{"formula": "(010) TiMo2 surface", "sg": "Fmmm, orthorhombic", "case": "thickness t = 6.9 Å", "xc": "r2SCAN", "remark": "doubtful: it includes the strain energy of another functional's geometry", "surface energy [J/m2]": 2.69}
{"formula": "LaSc2S4I", "sg": "P4/mmm", "case": "neutral Sc vacancy, 32-atom cell, from the pure elements", "xc": "SevenNet-l3i5 (machine-learned potential)", "formation energy [eV]": 5.94}
{"formula": "(010) PtPdGe2 surface", "sg": "Pmc21, orthorhombic", "case": "thickness t = 18.8 Å", "xc": "PBE", "density of states within about 0.2 eV of the Fermi level [states/eV per atom]": 0.454}
{"formula": "(010) ordered Cd0.5Zn0.5Se surface", "sg": "Cm, monoclinic", "case": "thickness t = 6.2 Å", "xc": "PBEsol", "electron affinity [eV]": 3.90}